gas-phase dissociative ionization e⁻ + Cu(acac)(N2) → Cu(acac)⁺ + N2 + 2 e⁻, acac: acetylacetonato by B2GP-PLYP-D3(BJ)//ωB97X-D3(BJ) (remark: not checked against measurements; the double hybrid and the other functionals disagree) => thermochemical threshold at 0 K 9.25 eV